First-principles data

Compound  Space group  Case  Method  Remark  Surface energy [J m-2]
tetragonal Ba₈Ca  No. 139  (100) slab, 19.1 Å film  r2SCAN+rVV10  -  0.47
tetragonal AgSe₅Sn₄  No. 87  (110) slab, 19.6 Å film  PET-OMAD-S (machine-learned potential)  -  0.37
orthorhombic Al₃P₂Sb  No. 44  (100) slab, 12.1 Å film  r2SCAN+D4  doubtful: it includes the strain energy of another functional's geometry  0.91
cubic InPdRhY  No. 216  (110) slab, 9.4 Å film  HISS  doubtful: it includes the strain energy of another functional's geometry  1.08
HfZr4Zn  P4/mmm  (110) surface, 4.4 Å film  optB88-vdW  doubtful: it includes the strain energy of another functional's geometry  1.55
monoclinic Ge₂O₆SnZn  No. 15  (010) slab, 10.2 Å film  HSE06  doubtful: it includes the strain energy of another functional's geometry  0.67
Bi3GaO6  P21/c  (001) surface, 16.2 Å film  LDA  doubtful: it includes the strain energy of another functional's geometry  1.13
In3BiTe4  I4/mmm  (100) surface, 9.4 Å film  HSE06  doubtful: it includes the strain energy of another functional's geometry  0.22